Calculated properties

| crystal | space group | case | theory | remark | Griffith work of fracture after relaxation in a 1×1 in-plane cell (both fracture surfaces together) [J/m²] | sum of the unrelaxed surface energies of the two cleavage faces (γ$_{1}$ + γ$_{2}$) [J/m²] | ideal work of separation per severed bond (no relaxation) [eV] |
|---|---|---|---|---|---|---|---|
| PbS (lead sulphide) | No. 225 | cleavage along the (111) plane, cleaved between atomic layers 1.73 Å apart, one surface Pb-terminated and the other S-terminated | DFT-r2SCAN | not checked against measurements; may depend on the slab's thickness | 2.09 | 3.04 | 0.98 |